Compound, System, Functional, Remark, Result
a bilayer of H-MoSTe (Te-Mo-S from the bottom) on MoSe2 in AbA BaB stacking, "sites lettered from the bottom, anions in capitals, strained to a common lattice", rev-vdW-DF2, not checked against measurements; sensitive to the choice of valence shells, vdW gap d_vdW (atomic plane to atomic plane) 3.308 Å
monolayer PtS2 on monolayer HfS2 in antiparallel AbC AcB stacking, "stacking sequence read from the bottom up, capital letters denote anions, lattice-matched by strain", LDA, not checked against measurements, "vdW gap d_vdW (atomic plane to atomic plane) 2.815 Å; Δφ (electrostatic potential in vacuum, above minus below) -48.5 mV; interlayer shear phonon frequency with the layers treated as rigid 17.0 cm^-1; rigid-layer breathing mode frequency 33.9 cm^-1"
bilayer α-In2Se3 with oppositely polarized layers (tetrahedral sides outward) in AbBcA BaCcB registry, "site letters run upward through the stack, cations lowercase and anions uppercase", r2SCAN+rVV10, "not checked against measurements; a layer's own planes slip at some shifts, so it may keep its form only by symmetry", "vdW gap d_vdW (atomic plane to atomic plane) 3.073 Å; Δφ (electrostatic potential in vacuum, above minus below) 17.6 mV; interlayer shear phonon frequency with the layers treated as rigid 12.3 cm^-1; rigid-layer breathing mode frequency 21.3 cm^-1; average electrostatic potential at the top-layer atoms relative to the bottom-layer atoms 17.2 mV; net number of electrons transferred per unit area from the lower layer to the upper layer -0.66 ×10¹² cm⁻²"
180°-twisted HfSe2 bilayer with AbC AcB stacking, "site letters run upward through the stack, cations lowercase and anions uppercase", LDA, not checked against measurements, "vdW gap d_vdW (atomic plane to atomic plane) 2.976 Å; Δφ (electrostatic potential in vacuum, above minus below) 110.8 mV; interlayer shear phonon frequency with the layers treated as rigid 11.8 cm^-1; rigid-layer breathing mode frequency 28.9 cm^-1; average electrostatic potential at the top-layer atoms relative to the bottom-layer atoms 92.6 mV"
a parallel bilayer of ZrS2 on GaSe in AbbA BcA stacking, "sites lettered from the bottom, anions in capitals, strained to a common lattice", r2SCAN+rVV10, not checked against measurements, "vdW gap d_vdW (atomic plane to atomic plane) 3.152 Å; Δφ (electrostatic potential in vacuum, above minus below) -55.9 mV; interlayer shear phonon frequency with the layers treated as rigid 16.2 cm^-1; rigid-layer breathing mode frequency 32.6 cm^-1; net number of electrons transferred per unit area from the lower layer to the upper layer 1.87 ×10¹² cm⁻²"
untwisted double-layer MoSe2 with staggered AbA BcB stacking order, "under +2% biaxial strain, stacking listed bottom to top, anions in uppercase", rev-vdW-DF2, not checked against measurements; sensitive to the choice of valence shells, vdW gap d_vdW (atomic plane to atomic plane) 3.112 Å
AbA–BcB stacking of bilayer WSSe with its Se-W-S sheets in Se-to-Se contact, "site letters run upward through the stack, cations lowercase and anions uppercase", r2SCAN+rVV10, not checked against measurements, "vdW gap d_vdW (atomic plane to atomic plane) 3.334 Å; Δφ (electrostatic potential in vacuum, above minus below) -35.5 mV; interlayer shear phonon frequency with the layers treated as rigid 14.1 cm^-1; rigid-layer breathing mode frequency 25.8 cm^-1; energy difference between the two topmost valence bands at K 44 meV; average electrostatic potential at the top-layer atoms relative to the bottom-layer atoms -34.0 mV"
"2L H-MoTe2 (parallel, AbA BcB)", "site letters run upward through the stack, cations lowercase and anions uppercase", rev-vdW-DF2, not checked against measurements; sensitive to the choice of valence shells, vdW gap d_vdW (atomic plane to atomic plane) 3.439 Å
180°-twisted PtSe2 bilayer with AbC AcB stacking, "4 GPa out-of-plane compression, bottom-to-top site notation, anions capitalized", LDA, not checked against measurements, "vdW gap d_vdW (atomic plane to atomic plane) 2.384 Å; Δφ (electrostatic potential in vacuum, above minus below) 138.7 mV; interlayer shear phonon frequency with the layers treated as rigid 27.7 cm^-1; rigid-layer breathing mode frequency 49.2 cm^-1; average electrostatic potential at the top-layer atoms relative to the bottom-layer atoms 122.0 mV"
"bilayer InSe (parallel, AbbA BccB stacking)", "4 GPa out-of-plane compression, bottom-to-top site notation, anions capitalized", rev-vdW-DF2, not checked against measurements; sensitive to the choice of valence shells, vdW gap d_vdW (atomic plane to atomic plane) 2.554 Å
180°-twisted PtS2 bilayer with AbC AcB stacking, "site letters run upward through the stack, cations lowercase and anions uppercase", r2SCAN+rVV10, -, vdW gap d_vdW (atomic plane to atomic plane) 2.922 Å; interlayer shear phonon frequency with the layers treated as rigid 19.0 cm^-1; rigid-layer breathing mode frequency 29.0 cm^-1
parallel-stacked bilayer WSi2N4 (AbBcBbA BcCaCcB), "site letters run upward through the stack, cations lowercase and anions uppercase", optB86b-vdW, not checked against measurements; sensitive to the choice of valence shells, vdW gap d_vdW (atomic plane to atomic plane) 2.991 Å
untwisted double-layer MoS2 with staggered AbA BcB stacking order, "under -2% biaxial strain, stacking listed bottom to top, anions in uppercase", optB86b-vdW, not checked against measurements; sensitive to the choice of valence shells, vdW gap d_vdW (atomic plane to atomic plane) 3.074 Å
an antiparallel bilayer of HfSe2 on GaSe in AbbA BaC stacking, "sites lettered from the bottom, anions in capitals, strained to a common lattice", r2SCAN+rVV10, not checked against measurements, "vdW gap d_vdW (atomic plane to atomic plane) 3.291 Å; Δφ (electrostatic potential in vacuum, above minus below) -6.9 mV; interlayer shear phonon frequency with the layers treated as rigid 10.8 cm^-1; rigid-layer breathing mode frequency 25.4 cm^-1; net number of electrons transferred per unit area from the lower layer to the upper layer 0.17 ×10¹² cm⁻²"
180°-twisted ZrSe2 bilayer with AbC AcB stacking, "2 GPa out-of-plane compression, bottom-to-top site notation, anions capitalized", optB86b-vdW, not checked against measurements; sensitive to the choice of valence shells, vdW gap d_vdW (atomic plane to atomic plane) 2.848 Å
a bilayer of α-In2Se3-type In2S3 (fourfold side down) on α-In2Se3-type In2S3 (fourfold side up) in AcBbA BaAcB stacking, "sites lettered from the bottom, anions in capitals", LDA, "not checked against measurements; a layer's own planes slip at some shifts, so it may keep its form only by symmetry", vdW gap d_vdW (atomic plane to atomic plane) 2.881 Å; interlayer shear phonon frequency with the layers treated as rigid 14.6 cm^-1; rigid-layer breathing mode frequency 27.3 cm^-1
a parallel bilayer of WSe2 in AbA BcB stacking, "at +4% biaxial strain, sites lettered from the bottom, anions in capitals", optB86b-vdW, not checked against measurements; sensitive to the choice of valence shells, vdW gap d_vdW (atomic plane to atomic plane) 3.129 Å
antiparallel bilayer of CdI2-type CaCl2 on InSe in AbbA BaC stacking, "stacking sequence read from the bottom up, capital letters denote anions, lattice-matched by strain", r2SCAN+rVV10, not checked against measurements, "vdW gap d_vdW (atomic plane to atomic plane) 3.077 Å; Δφ (electrostatic potential in vacuum, above minus below) 43.1 mV; interlayer shear phonon frequency with the layers treated as rigid 18.4 cm^-1; rigid-layer breathing mode frequency 33.0 cm^-1; net number of electrons transferred per unit area from the lower layer to the upper layer -1.04 ×10¹² cm⁻²"
a parallel bilayer of WS2 in AbA BcB stacking, "under a vertical pressure of 4 GPa, sites lettered from the bottom, anions in capitals", optB86b-vdW, not checked against measurements; sensitive to the choice of valence shells, vdW gap d_vdW (atomic plane to atomic plane) 2.736 Å
"Ga2S3/Ga2S3 bilayer with α-In2Se3-type layers, sixfold sides facing each other and stacking sequence AbBcA BaCcB", "site letters run upward through the stack, cations lowercase and anions uppercase", r2SCAN+rVV10, not checked against measurements, "vdW gap d_vdW (atomic plane to atomic plane) 3.147 Å; Δφ (electrostatic potential in vacuum, above minus below) 21.9 mV; interlayer shear phonon frequency with the layers treated as rigid 15.8 cm^-1; rigid-layer breathing mode frequency 28.5 cm^-1; average electrostatic potential at the top-layer atoms relative to the bottom-layer atoms 20.1 mV; net number of electrons transferred per unit area from the lower layer to the upper layer -0.60 ×10¹² cm⁻²"
monolayer PtSe2 on monolayer HfS2 in antiparallel AbC AcB stacking, "stacking sequence read from the bottom up, capital letters denote anions, lattice-matched by strain", optB86b-vdW, not checked against measurements; sensitive to the choice of valence shells, vdW gap d_vdW (atomic plane to atomic plane) 3.029 Å
parallel bilayer of SnS2 on H-MoTe2 in AbA BcA stacking, "stacking sequence read from the bottom up, capital letters denote anions, lattice-matched by strain", LDA, not checked against measurements, "vdW gap d_vdW (atomic plane to atomic plane) 2.963 Å; Δφ (electrostatic potential in vacuum, above minus below) -308.9 mV; interlayer shear phonon frequency with the layers treated as rigid 23.2 cm^-1; rigid-layer breathing mode frequency 33.5 cm^-1"
bilayer of GaSe-type In2SSe (Se-In-In-S from the bottom) on InSe in AbbA BaaB stacking, "stacking sequence read from the bottom up, capital letters denote anions, lattice-matched by strain", rev-vdW-DF2, not checked against measurements; sensitive to the choice of valence shells, vdW gap d_vdW (atomic plane to atomic plane) 3.083 Å
a bilayer of MoSSe (S-Mo-Se from the bottom) on WSe2 in AbA BaB stacking, "sites lettered from the bottom, anions in capitals, strained to a common lattice", rev-vdW-DF2, not checked against measurements; sensitive to the choice of valence shells, vdW gap d_vdW (atomic plane to atomic plane) 3.090 Å
parallel-stacked bilayer SnSe2 in the AbC BcA configuration, "site letters run upward through the stack, cations lowercase and anions uppercase", r2SCAN+rVV10, -, vdW gap d_vdW (atomic plane to atomic plane) 3.231 Å; interlayer shear phonon frequency with the layers treated as rigid 12.5 cm^-1; rigid-layer breathing mode frequency 25.3 cm^-1
bilayer of WSSe (Se-W-S from the bottom) on MoSSe (Se-Mo-S from the bottom) in AbA BcB stacking, "stacking sequence read from the bottom up, capital letters denote anions, lattice-matched by strain", rev-vdW-DF2, not checked against measurements; sensitive to the choice of valence shells, vdW gap d_vdW (atomic plane to atomic plane) 3.123 Å
"0°-aligned BN/BN bilayer (bottom layer Ab, top layer Bc)", "under -4% biaxial strain, stacking listed bottom to top, anions in uppercase", rev-vdW-DF2, not checked against measurements; sensitive to the choice of valence shells, vdW gap d_vdW (atomic plane to atomic plane) 3.274 Å
an antiparallel bilayer of MoSi2N4 in AbBcBbA BaAcAaB stacking, "sites lettered from the bottom, anions in capitals", LDA, not checked against measurements, vdW gap d_vdW (atomic plane to atomic plane) 2.854 Å; interlayer shear phonon frequency with the layers treated as rigid 25.0 cm^-1; rigid-layer breathing mode frequency 31.6 cm^-1
monolayer PtSe2 on monolayer ZrS2 in antiparallel AbC AcB stacking, "stacking sequence read from the bottom up, capital letters denote anions, lattice-matched by strain", r2SCAN+rVV10, not checked against measurements, "vdW gap d_vdW (atomic plane to atomic plane) 3.071 Å; Δφ (electrostatic potential in vacuum, above minus below) 14.3 mV; interlayer shear phonon frequency with the layers treated as rigid 16.7 cm^-1; rigid-layer breathing mode frequency 33.4 cm^-1; net number of electrons transferred per unit area from the lower layer to the upper layer -0.90 ×10¹² cm⁻²"
1T-HfS2 bilayer in the AA (AbC AbC) configuration, "site letters run upward through the stack, cations lowercase and anions uppercase", LDA, not checked against measurements, vdW gap d_vdW (atomic plane to atomic plane) 2.792 Å; interlayer shear phonon frequency with the layers treated as rigid 18.4 cm^-1; rigid-layer breathing mode frequency 35.6 cm^-1
a bilayer of MoSSe (Se-Mo-S from the bottom) on MoSSe (S-Mo-Se from the bottom) in AbA BcB stacking, "sites lettered from the bottom, anions in capitals", optB86b-vdW, not checked against measurements; sensitive to the choice of valence shells, vdW gap d_vdW (atomic plane to atomic plane) 3.226 Å
a bilayer of WSSe (S-W-Se from the bottom) on WSe2 in AbA BaB stacking, "sites lettered from the bottom, anions in capitals, strained to a common lattice", r2SCAN+rVV10, not checked against measurements, "vdW gap d_vdW (atomic plane to atomic plane) 3.190 Å; Δφ (electrostatic potential in vacuum, above minus below) 646.9 mV; interlayer shear phonon frequency with the layers treated as rigid 15.2 cm^-1; rigid-layer breathing mode frequency 27.2 cm^-1; net number of electrons transferred per unit area from the lower layer to the upper layer 1.85 ×10¹² cm⁻²"